Computed values

Within r2SCAN+rVV10, the reaction Si-O + H2 → Si-H + H-O of one molecule with one Si-O bond in amorphous Hf2Si2O5N2 (at one 1.63 Å bond picked as typical, with the attacked Si bonded to 1 O and 3 N, and the leaving O to 2 Si at an angle of 132° to the bond, at the transition state) (remark: a learned potential made the glass; the highest of 2 saddles; the attacked bond doesn't fully break; a higher saddle may lie on the way; the search may have missed a lower form) is found to have a Si(attacked)–O(leaving) distance of 1.84 Å, a distance from the molecule-derived attacking H to the attacked Si site of 1.53 Å, a H(attacking)–H(transferred) distance of 2.36 Å and a distance between the leaving-group oxygen and the transferring hydrogen of 0.98 Å.
The reaction Si-O + HBr → Si-Br + H-O of one molecule with one Si-O bond in organosilicate glass (SiCOH) with one methyl group to three Si (modelled as Si30C10O55H30) (at one 1.62 Å bond picked for a low transition state, with the attacked Si bonded to 4 O, and the leaving O to 2 Si at an angle of 122° to the bond, with the molecule beside it, before it reacts) was studied in r2SCAN+rVV10 (remark: the glass is a bond-switching model), where its Si(attacked)–O(leaving) distance equals 1.63 Å, its Si(attacked)–Br(molecule) distance equals 4.54 Å, its interatomic distance between the reacting molecule's Br and the migrating H equals 1.44 Å and its distance between the leaving-group oxygen and the transferring hydrogen equals 2.01 Å.
Within r2SCAN+rVV10, the reaction Si-O + HF → Si-F + H-O of one molecule with one Si-O bond in amorphous Y2Si2O7 (at one 1.57 Å bond picked for a low transition state, with the attacked Si bonded to 4 O, and the leaving O to 1 Si and 2 Y at angles of 125° and 140° to the bond, with the molecule beside it, before it reacts) (remark: a learned potential made the glass; other bonds change too) is found to have a Si(attacked)–O(leaving) distance of 1.56 Å, a Si(attacked)–F(molecule) distance of 3.16 Å, an interatomic distance between the reacting molecule's F and the migrating H of 1.00 Å and a distance between the leaving-group oxygen and the transferring hydrogen of 2.36 Å.